At the r²SCAN level, an O atom (bonded to 1 In and 3 Zn; 3.04 Å from the defect) at an O vacancy holding one H (charge +1; as H on metal; the missing O was bonded to 1 Ga and 3 Zn; nearest metals Zn at 1.8 Å, Zn at 1.9 Å, Zn at 2.6 Å, Ga at 3.0 Å and In at 3.4 Å) in InGaZnO4 (amorphous) (remark: not checked against measurements; a learned potential made the glass; without the cell's charged background, about 0.2 eV higher per unit of positive charge; with the core hole its sign may differ) shows an initial-state O 1s binding-energy shift (relative to its element's mean in the defect-free film) of 0.22 eV and an initial-state O 1s binding-energy shift (relative to the same atom without the defect) of 0.14 eV.